First-principles data

Within r2SCAN, Y3ScRh8 (R3m) is found to have a 4d-projected electron count per Y site in the occupied bands of 2.0, an occupied Y 4d band center relative to the Fermi level of -2.61 eV, a 3d-projected electron count per Sc site in the occupied bands of 1.7, an occupied Sc 3d band center relative to the Fermi level of -2.27 eV, a 4d-projected electron count per Rh site in the occupied bands of 8.3 and an occupied Rh 4d band center relative to the Fermi level of -2.65 eV.
La2Ag5Ga3 (Ibam) was studied in r2SCAN, where its g(EF) equals 0.61 per eV per atom.